Simulation summary

| compound | case | functional | remark | result |
|---|---|---|---|---|
| reduced-density amorphous InGaZnO4 (ρ = 5.24 g cm⁻³) | O vacancy (charge +1; the missing O was bonded to 1 Ga and 2 Zn; nearest metals Ga at 1.8 Å, Zn at 2.0 Å, Zn at 2.2 Å, Zn at 3.0 Å and Ga at 3.6 Å) | r2SCAN | not checked against measurements; a learned potential made the glass; this form is never the stable one in HSE06 | RMS field spread σ_B of the whole In, Ga and H EPR hyperfine pattern about its center of gravity 54.6 mT; residual In, Ga and H hyperfine-induced ESR width without the dominant nucleus (SD of the full spectrum about its centre) 9.3 mT; spin PR (fraction of the ~170-atom supercell) 0.044 |
| hydrogenated amorphous silicon carbonitride (SiCN:H) with 39% H (modelled as Si36N22C28H54) | reaction Si-H + CH3OH → Si-OCH3 + H2 of one molecule with one Si-H bond, at one 1.49 Å bond picked as typical, with the attacked Si bonded to 2 H and 2 C, and the leaving H to 1 Si, before the molecule comes | r²SCAN+rVV10 | the glass is a bond-switching model | Bader charge on the attacked Si atom 2.70 e; Bader charge on the leaving H atom -0.67 e |